LiMg2MnN4 in Pmn21, orthorhombic | r²SCANh | atomic volume 11.6 Å³/atom
LiCuMgCrO4 in P2/m, monoclinic | r²SCAN+U | E(lowest collinear) − E(spin spiral) 0.0 meV per magnetic atom | spin-spiral rotation angle per unit length 0 ° per nm | departure from collinearity between the closest mutually rotated neighbouring moments in the spiral 0.00 ° | fractional lowering of the spin-twist energy by competing exchange 60 %
TiSi3 in P21/c, monoclinic | r2SCAN | crystallographic density D_x 3.44 g/cm³ | cohesive energy 4.97 eV per atom | electronic density of states at the Fermi level N(E_F) 0.264 per eV per atom
Y4MnFe3O12 in P21/c | r2SCAN | E(lowest non-altermagnetic order) − E(lowest altermagnetic order) -5.6 meV per magnetic atom
Mn2MoF7 in Cc | r²SCAN+U | theoretical E_g^dir 2.88 eV | theoretical band gap with SOC 2.76 eV
BeB2C2 in Pmmn, orthorhombic | r²SCAN+rVV10 | crystallographic density D_x 2.34 g/cm³ | signed distance to the hull of all other phases (positive above) 12 meV atom⁻¹ | cohesive energy 6.53 eV per atom
Pr6CoBr10 in P-1 | r²SCAN+rVV10 (remark: 4f moments left out) | net magnetization 0.00 μ_B/atom
CuPt2ScO6 in Pm | r2SCAN | crystallographic density D_x 8.79 g/cm³ | cohesive energy 5.07 eV per atom | electronic density of states at the Fermi level N(E_F) 0.152 per eV per atom
ScFe3Si2 in P6/mmm | r2SCAN | theoretical electronic band gap 0.00 eV
Ag2Th2N2TeSe in R3m, rhombohedral | HSE06 | theoretical E_g^dir 0.94 eV
Gd2Mg2O5 in P21/m, monoclinic | r2SCAN | formation energy from the elements -3.32 eV per atom
ThAgSbO in P4/nmm, tetragonal, (103)-oriented surface | r2SCAN | workfunction 3.48 eV